Computed values

Calculations on polar orthorhombic (Pca21) ZrO2 with Si on 3.12% of the cation sites and Ti on 3.12% of the cation sites (stress-free, one quasi-random Zr30SiTiO64 cell, uniform polarization reversal through the tetragonal structure) with r2SCAN meta-GGA (remark: the same calculation in r2SCAN+rVV10 missed its lab check; the polar phase is strongly distorted; real films switch at far lower fields) yield a forward intrinsic coercive field (maximum-slope estimate from the switching path) of 9.2 MV/cm and an intrinsic coercive field for backward switching, from the steepest slope of the energy path of 4.2 MV/cm.
With r²SCAN+rVV10, we obtain for polar orthorhombic (Pca21) HfO2 with Mg on 3.12% of the cation sites and Nb on 6.25% of the cation sites (stress-free, one quasi-random Hf29Nb2MgO64 cell, uniform polarization reversal through the tetragonal structure) (remark: this method missed its lab check; real films switch at far lower fields) a forward intrinsic coercive field (maximum-slope estimate from the switching path) of 15.3 MV/cm and an intrinsic coercive field for backward switching, from the steepest slope of the energy path of 17.1 MV/cm.
With DFT (PBEsol), we obtain for GaN (wurtzite), Zn content 4.17% and Ge content 4.17% of cation sites (stress-free, one quasi-random Ga44Zn2Ge2N48 cell, uniform polarization reversal through the layered hexagonal structure) (remark: the same calculation in r2SCAN+rVV10 missed its lab check; real films switch at far lower fields) a forward intrinsic coercive field (maximum-slope estimate from the switching path) of 38.7 MV/cm and an intrinsic coercive field for backward switching, from the steepest slope of the energy path of 38.8 MV/cm.
With DFT (PBEsol), we obtain for polar orthorhombic (Pca21) HfO2 with Mg on 6.25% of the cation sites and compensating vacancies on 3.12% of the O sites ((001) film at -2% biaxial strain, one quasi-random Hf30Mg2O62 cell, uniform polarization reversal through the tetragonal structure) (remark: the same calculation in r2SCAN+rVV10 missed its lab check; the tetragonal structure is distorted; real films switch at far lower fields) a forward intrinsic coercive field (maximum-slope estimate from the switching path) of 14.5 MV/cm and an intrinsic coercive field for backward switching, from the steepest slope of the energy path of 12.1 MV/cm.